{"compound": "Zr₃Pd₇Si₄", "space_group": "C2/m", "method": "r2SCAN", "absorptive part ε2 of the interband dielectric function averaged from 800 to 2500 nm": 41}